Q: What does ωB97M-V/C-PCM//B3LYP-D4 give for the aqueous cleavage of the Si-N bond of Si(NH2)2(OH)-NHSiH3 (a cluster model of silicon nitride) by F⁻ (3 further explicit waters, etchant at 1 mol/L, associative path) (remark: this method missed its lab check; ωB97M-V's Si-N barriers are far below those from measured etch rates)?
A: The Gibbs energy barrier at 25 °C (largest rise from the reactants or any minimum reached first) is 74.9 kJ/mol and the log10 of the Eyring rate per bond in s⁻¹ (25 °C, 1 mol/L of etchant) is -0.3.

Task: estimate the HSE06 on r²SCAN+rVV10 geometries result for layered hexagonal (held flat) GaN with Sc on 50% of the cation sites (clamped to the wurtzite phase's (0001) plane at -2% biaxial strain, one quasi-random Ga24Sc24N48 cell) (remark: not checked against measurements).
Answer: highest filled level relative to the wurtzite film's (aligned at the anions) 1.01 eV and lowest empty level relative to the wurtzite film's (aligned at the anions) -0.44 eV

Q: What does ωB97M-V//ωB97X-D3(BJ) give for the gas-phase dissociation InF3(NHMe2)⁻ → InF2(NHMe2) + F⁻ (remark: not checked against measurements)?
A: The dissociation energy at 0 K is 2.72 eV.

Task: estimate the r²SCAN+rVV10 result for an unsupported (101) nanosheet comprising 8 cationic layers of orthorhombic Pca21-ZrO2 (polar axis c, with 1 × (O²⁻ added on the positive face and O²⁻ taken off on the negative face) per 37 Å² cell) (remark: not checked against measurements).
Answer: mean bond length of O bound to 2 cations (at the polarization's negative face) 2.06 Å, mean Bader charge of O bound to 2 cations (at the polarization's negative face) -1.32 e, mean bond length of O bound to 3 cations (at the polarization's negative face) 2.12 Å and mean Bader charge of O bound to 3 cations (at the polarization's negative face) -1.32 e

Q: What does r²SCAN ΔSCF on r²SCAN+rVV10 geometries give for a surface Hf atom (bonded to 6 O, and to 2 C of the adsorbate; 1.1 Å below the adsorbate-free surface's top heavy atom) beside intact adsorbed C2H4 on clean monoclinic HfO2(-111) surface (coverage 0.76 per nm²) (remark: its lab check passed, but had no case like this; less sure for a transition metal in a compound)?
A: The core-level Hf 4f7/2 binding-energy shift (relative to the substrate's own line) is 0.31 eV, the initial-state part of the Hf 4f7/2 shift (relative to the substrate's own line) is 0.28 eV and the final-state (screening) part of the Hf 4f7/2 shift (relative to the substrate's own line) is 0.03 eV.

Q: What does HSE06 on r²SCAN geometries give for an O atom (bonded to 1 Ga and 3 Zn; 2.78 Å from the defect) at interstitial H (charge -1; as H on metal; nearest metals Zn at 1.6 Å, Zn at 1.8 Å, In at 2.7 Å, Zn at 3.2 Å and Zn at 3.6 Å) in amorphous InGaZnO4 (cooled at 270 K/ps) (remark: such values missed their lab check; a learned potential made the glass; the structure isn't a minimum in HSE06; usually not the lowest form at this charge)?
A: The quadrupole coupling C_Q of ¹⁷O is -1.62 MHz.

Task: estimate the PBE0-D3(BJ)/SMD//B3LYP-D4 result for the aqueous cleavage of the Ge-O bond of GeF3-OGe(OH)3 (a cluster model of GeO2) by HF with H3O⁺ (3 further explicit waters, etchant at 1 mol/L, its parts already together, associative path) (remark: this method missed its lab check; the change with temperature is unreliable).
Answer: log10 of the Eyring rate per bond in s⁻¹ (80 °C, 1 mol/L of preassociated etchant) 7.2

Q: What does r²SCAN-D4/SMD//B3LYP-D4 give for H3PO4-promoted Si–N hydrolysis of the silicon nitride model cluster Si(NH2)3-N(SiH3)2 in water (3 further explicit waters, etchant at 1 mol/L, associative path) (remark: this method missed its lab check; probably overstates the barrier, as another protonated group would leave first; ωB97M-V's Si-N barriers are far below those from measured etch rates)?
A: The Gibbs energy barrier at 25 °C (largest rise from the reactants or any minimum reached first, even off the path) is 89.9 kJ/mol and the log10 of the Eyring rate per bond in s⁻¹ (25 °C, 1 mol/L of etchant) is -3.0.

Task: estimate the ωB97X-D3(BJ) result for gaseous IrH2Cl⁻ (doublet, anion of: chlorodihydridoiridium).
Answer: harmonic wavenumber (mode 1 of 6 in ascending order) 283 cm-1, harmonic wavenumber (mode 2 of 6 in ascending order) 284 cm-1, harmonic wavenumber (mode 3 of 6 in ascending order) 334 cm-1, harmonic wavenumber (mode 4 of 6 in ascending order) 845 cm-1, harmonic wavenumber (mode 5 of 6 in ascending order) 2241 cm-1 and harmonic wavenumber (mode 6 of 6 in ascending order) 2292 cm-1

Q: What does r²SCAN with semicore states give for the 54 In atoms in amorphous In-Ga oxide (In:Ga = 3:1) (defect-free, quenched sample 1) (remark: such values missed their lab check, which had only other elements; a learned potential made the glass)?
A: The mean size of the quadrupole coupling C_Q of ¹¹⁵In (over all) is 215 MHz, the mean size of the quadrupole coupling C_Q of ¹¹⁵In (over the 20 bonded to 5 O) is 207 MHz and the mean size of the quadrupole coupling C_Q of ¹¹⁵In (over the 31 bonded to 6 O) is 219 MHz.

Task: estimate the r²SCAN result for a B interstitial defect in α-quartz silicon(IV) oxide (in the lowest form on its migration path) (remark: a rival form or path lies close; not checked against measurements).
Answer: relaxation volume (charge +3, Fermi level at the valence band top) -7.2 Å³ and relaxation volume (charge +3, Fermi level at the conduction band bottom) 37.5 Å³

Task: estimate the ωB97M-V//r²SCAN+rVV10 result for the etch step (*Si)2(*SiH)SiH + HCl(g) → (*Si)(*SiH)SiHCl + *SiH (HCl breaking the Si-Si back bond) on (2×1)-reconstructed Si(100) carrying one H on every dimer atom (1.18 nm² cell) (remark: not checked against measurements).
Answer: adsorption energy before reaction (negative if bound) -0.19 eV and reaction energy (from the separated reactants to the product) -0.28 eV

Q: What does RPBE + transition-state theory with a kT/h prefactor give for O vacancy close to the Ge(001)/GeO2 interface (0.6 Å into the amorphous GeO2 from interface 1, total charge 0, reaction: Ge-Ge + H2O → Ge-OH + H-Ge) (remark: one path at one site in one model; an end point may not be fully relaxed; may include a change elsewhere in the stack; not checked against measurements)?
A: The log10 of the zero-point-corrected reverse rate per second (at 125 °C) is 1.1 and the log10 of the zero-point-corrected reverse rate per second (at 400 °C) is 6.1.

Task: estimate the r²SCAN+rVV10 result for Sn-site Zn in free-standing 1T-SnSe2 single layer (remark: a lower bound, as the guest's own compounds aren't counted; not checked against measurements).
Answer: formation energy when neutral (Sn-rich, with Zn from hcp Zn) 1.23 eV and formation energy when neutral (Se-rich, with Zn from hcp Zn) 0.12 eV

Task: estimate the r²SCAN-D4//ωB97X-D3(BJ) result for the gas-phase dissociative ionization e⁻ + Pt(CO)2(PH3) → Pt(CO)(PH3) + CO⁺ + 2 e⁻ (remark: not checked against measurements).
Answer: thermochemical threshold energy at 0 K 15.15 eV

Task: estimate the r²SCAN result for t-phase Hf0.5Zr0.5O2 (space group P42/nmc) with 37.5 cation% Ti (stress-free, one quasi-random Ti12Hf10Zr10O64 cell) (remark: not checked against measurements; the tetragonal cell is distorted, and is tetragonal only on average).
Answer: mean optical permittivity 5.41

Task: estimate the LAK result for cuprostibite (dicopper antimonide) (r2SCAN structure).
Answer: mean Fermi velocity 10.2 ×10⁵ m/s

Task: estimate the optB88-vdW//rev-vdW-DF2 result for the reaction cyclo[CH(SiI2)CHCHCHCH]* → cyclo[CH(SiI)CHCHCHCH]* + I* on Si-terminated NiSi2(111) (remark: the same calculation in rev-vdW-DF2 missed its lab check).
Answer: activation barrier from the adsorbed reactant 0.54 eV

Task: estimate the r²SCAN ΔSCF result for a hydroxyl's O at interstitial H (charge +1) in amorphous In-Ga-Zn oxide (In:Ga:Zn = 3:1:2) (remark: a learned potential made the glass; some sites aren't minima in HSE06; some sites include a lasting rearrangement of the glass).
Answer: scatter (1σ) of the core-level O 1s binding-energy shift (over 22 sites) 0.35 eV

Task: estimate the HSE result for the Se vacancy (V_Se) in a free-standing puckered SnSe monolayer (remark: an unsure charge correction; such values missed their lab check).
Answer: transition level above valence band (+2/+1) 0.32 eV, transition level below conduction band (+2/+1) 1.28 eV, transition level relative to the vacuum level (+2/+1) -4.45 eV, transition level above valence band (0/-2) 1.17 eV, transition level below conduction band (0/-2) 0.43 eV and transition level relative to the vacuum level (0/-2) -3.60 eV

Task: estimate the GGA-PBEsol result for Li on the Al site in beta-nickel monoaluminide (remark: not checked against measurements).
Answer: relaxation volume -1.7 Å³, slope of the formation energy with tensile biaxial strain in the (001) plane 13 meV/% and slope of the formation energy with tensile strain under uniaxial stress along [100] 4 meV/%

Q: What does optB88-vdW//rev-vdW-DF2 give for orthorhombic Nb3Cl7 (No. 64) (remark: not checked against measurements)?
A: The harmonic free energy of formation at 200 °C (from solid Nb and Cl2 gas at 1 bar) is -1.214 eV/atom, the harmonic free energy of formation at 300 °C (from solid Nb and Cl2 gas at 1 bar) is -1.155 eV/atom and the harmonic free energy of formation at 400 °C (from solid Nb and Cl2 gas at 1 bar) is -1.096 eV/atom.

Task: estimate the r²SCAN result for Sb-doped Si3Ge (P-4m2, 2.08% of Si sites substituted, 7.5×10²⁰ cm⁻³) (ordered alloy, periodic array of neutral dopants, site beside 2 Si and 2 Ge, at the undoped r2SCAN lattice, site symmetry mm2, no spin-orbit coupling) (remark: not checked against measurements; another form is close in energy, and other methods may prefer it).
Answer: energy of the conduction valley at 0.33 of the way from Γ to Z relative to the band edge (undoped host) 0.189 eV and change on doping in the energy of the conduction valley at 0.33 of the way from Γ to Z relative to the band edge -0.009 eV

Q: What does r²SCAN give for an O atom (bonded to 1 Ga and 3 Zn; 3.78 Å from the defect) at interstitial H (charge -1; as H on metal; nearest metals Ga at 1.6 Å, Zn at 2.1 Å, In at 2.7 Å, Zn at 3.2 Å and Ga at 3.3 Å) in amorphous indium gallium zinc oxide with an atomic ratio of In:Ga:Zn = 1:3:6 (remark: not checked against measurements; a learned potential made the glass; usually not the lowest form at this charge; includes a lasting rearrangement of the glass; without the cell's charged background, about 0.2 eV higher per unit of positive charge; with the core hole its sign may differ)?
A: The initial-state O 1s binding-energy shift (relative to its element's mean in the defect-free film) is 0.05 eV and the initial-state O 1s binding-energy shift (relative to the same atom without the defect) is -0.01 eV.